1. TaP in P-6m2: DFT-PBEsol density of states within about 0.2 eV of the Fermi level 0.144 states/eV per atom
2. D022 HfAl3 in I4/mmm: DFT-PBE density of states within about 0.2 eV of the Fermi level 0.321 states/eV per atom, mean Fermi velocity 6.444 10⁵ m/s, Drude plasma energy (mean over directions) 4.806 eV, Drude plasma energy (in the basal plane) 4.908 eV, Drude plasma energy (along c) 4.596 eV, resistivity times mean free path, ρλ (mean over directions) 15.31 10⁻¹⁶ Ω m²
3. B$_{2}$CoFe in P2$_{1}$/m, uniaxial [010] strain of +1.5%: DFT-PBE density of states within about 0.2 eV of the Fermi level 0.656 states/eV per atom, spin polarisation near the Fermi level -68.64 %, largest spin moment on one atom 1.072 μB, energy relative to the unstrained cell 1.501 meV/atom, uniaxial stress, positive in tension 4.096 GPa
4. NbGa2 in P6/mmm: DFT-PBEsol density of states within about 0.2 eV of the Fermi level 0.508 states/eV per atom, mean Fermi velocity 4.549 10⁵ m/s, Drude plasma energy (mean over directions) 4.902 eV, Drude plasma energy (in the basal plane) 4.494 eV, Drude plasma energy (along c) 5.629 eV, resistivity times mean free path, ρλ (mean over directions) 12.12 10⁻¹⁶ Ω m²
5. PbSb$_{2}$Si in R3m: optB88-vdW density of states within about 0.2 eV of the Fermi level 0.295 states/eV per atom, mean Fermi velocity 5.396 10⁵ m/s
6. ZrTiSi2 in P21/m, -0.8% biaxial strain in the (001) plane: vdW-DF-C09 density of states within about 0.2 eV of the Fermi level 0.302 states/eV per atom
7. CsCl-type AuZn: DFT-PBEsol density of states within about 0.2 eV of the Fermi level 0.233 states/eV per atom, mean Fermi velocity 15.22 10⁵ m/s, melting point 833.5 K [measured: melting point 751 °C (β, CsCl type)]
8. Cu$_{4}$KSe$_{3}$ in P4/mmm: DFT (r2SCAN) density of states within about 0.2 eV of the Fermi level 0.414 states/eV per atom
9. NbVO4 in Cmmm, +2.25% uniaxial strain along [001], other dimensions held: DFT (r2SCAN) density of states within about 0.2 eV of the Fermi level 0.218 states/eV per atom, spin polarisation near the Fermi level 92.90 %, largest spin moment on one atom 1.807 μB, energy relative to the unstrained cell 3.230 meV/atom, uniaxial stress, positive in tension 3.734 GPa
10. CuO$_{2}$Sn in P4/nmm: PBE+D3 density of states within about 0.2 eV of the Fermi level 0.335 states/eV per atom
11. AgAl in R$\bar{3}$m, initially R$\bar{3}$m: LAK density of states within about 0.2 eV of the Fermi level 0.240 states/eV per atom
12. GeSiSn$_{2}$ in P3m1: r²SCAN+rVV10 density of states within about 0.2 eV of the Fermi level 0.121 states/eV per atom
13. BiFe$_{6}$Ga in P$\bar{6}$m2, ↑↓↑↓ spin stacking of (0001) planes: DFT-PBE density of states within about 0.2 eV of the Fermi level 1.040 states/eV per atom, spin polarisation near the Fermi level 3.24 %, largest spin moment on one atom 1.938 μB
14. NbRuNiSi2 in I-4m2, on the lattice of ZrRuNiSi2: DFT (LDA) density of states within about 0.2 eV of the Fermi level 0.597 states/eV per atom
15. CdCuO$_{4}$Pb$_{2}$ in P4/mmm, at 3 GPa: DFT (LDA) density of states within about 0.2 eV of the Fermi level 0.114 states/eV per atom
16. PdAu2In3 in P3m1, on the lattice of NiAu2In3: PW91 (remark: doubtful) density of states within about 0.2 eV of the Fermi level 0.289 states/eV per atom
17. OPt$_{2}$ in P$\bar{3}$m1: DFT (LDA) (remark: doubtful) density of states within about 0.2 eV of the Fermi level 0.277 states/eV per atom
18. BaFeO$_{3}$ in Pm$\bar{3}$m, [001]–[110] shear strain: +2.25%: DFT (LDA) density of states within about 0.2 eV of the Fermi level 0.243 states/eV per atom, spin polarisation near the Fermi level -28.63 %, largest spin moment on one atom 2.694 μB, energy relative to the unstrained cell 2.355 meV/atom, shear stress 2.917 GPa
19. BeC$_{2}$Hg$_{2}$Si in P$\bar{6}$m2: DFT (LDA) density of states within about 0.2 eV of the Fermi level 0.365 states/eV per atom
20. CoMoRe$_{6}$ in P$\bar{6}$m2, under biaxial strain of +3% in the (11$\bar{2}$0) plane: SCAN (remark: doubtful: the average over energy may be far from the value at the Fermi level itself, and can even change the other way) density of states within about 0.2 eV of the Fermi level 0.854 states/eV per atom
21. Mn$_{2}$Sb$_{2}$Yb in P$\bar{3}$m1, -3% (0001) biaxial strain, out-of-plane dimension fixed: DFT-PBEsol (remark: doubtful) density of states within about 0.2 eV of the Fermi level 0.415 states/eV per atom
22. TaWS2Se2 in P3m1, +2.4% biaxial strain in the (0001) plane, other dimensions held: r²SCAN+rVV10 density of states within about 0.2 eV of the Fermi level 0.413 states/eV per atom
23. OSSn in P4/nmm: LDA (VWN) density of states within about 0.2 eV of the Fermi level 0.528 states/eV per atom
24. IrNi$_{2}$Si$_{6}$ in I4/mmm: DFT (LDA) density of states within about 0.2 eV of the Fermi level 0.183 states/eV per atom